First-principles data

Formula	Space group	Case	Method	Remark	Result	measured
VTiNbS6	Cm	uniaxial strain ε = -2.25% along [010]	r2SCAN+D3(BJ)	doubtful: so small a gap may close between the k-points	calculated band gap 0.0 eV	-
BaSn2O3	C2/c	-	DD-RSH-CAM	-	calculated band gap 2.0 eV	-
Ru2As2TeSe	P-1	pressurized to 4 GPa	PET-MAD-S 1.6 (machine-learned potential)	-	volume 18 Å³ per atom	-
Ga3AlN3Sb	Pm	-	WC	-	calculated band gap 0.0 eV	-
V2SnO6	C2/c	-	DFT-PBEsol	-	hole mass (harmonic mean over directions) 0.320 m_e	-
Mn3Cr3Ge2	R32	-	DFT-PBEsol	-	lowest optical phonon at the zone centre (negative if imaginary) 151.1 cm⁻¹	-
CsKTi2O12I2	C2	-	DFT-HSE06	-	volume 17 Å³ per atom	-
SrHg2InBi	C2/m	(010) plane strained biaxially by -1%	DFT-r2SCAN	doubtful	density of states within about 0.2 eV of the Fermi level 0.183 states/eV per atom	-
Ga2SbP	Pmc21	constrained to the Ga2AsP lattice	DFT-PBEsol	doubtful: the gap is so narrow that the bands may be inverted	hole mass (harmonic mean over directions) 0.207 m_e	-
Ga2SeSTe	Cc	shear strain of +3% between the [010] and [001] directions	DFT (LDA)	-	median energy of the optical transitions 4.607 eV	-
C4H10N2S4	P21/c	pressurized to 6 GPa	r2SCAN+D3(BJ)	-	calculated band gap 0.0 eV	-
indium(III) oxide	C2/m	-	DFT-r2SCAN	-	density 6.949 g/cm³; mean distance to the nearest neighbour 2.090 Å; lattice constant a 12.14 Å; lattice constant b 3.313 Å; lattice constant c 6.876 Å; β of the conventional cell 106.3 °	In2O3 (bixbyite, Ia-3): density = 7.17 g/cm³ (theoretical (X-ray) density)
Ti2ZnBr4	C2/m	constrained to the Ti2HgBr4 lattice	DFT (LDA)	doubtful: the gap is so narrow that the bands may be crossed or inverted	calculated smallest direct gap 0.232 eV	-
PbVO3	P21/m	FM	optB88-vdW	-	calculated band gap 0.4 eV	-
Tl2MnSiTe4	I-42m	-	DFT-r2SCAN	-	volume 32 Å³ per atom	-
C2HCl5	Pnma	-	MACE-MPA-0+D3(BJ) (machine-learned potential)	-	volume 22 Å³ per atom	-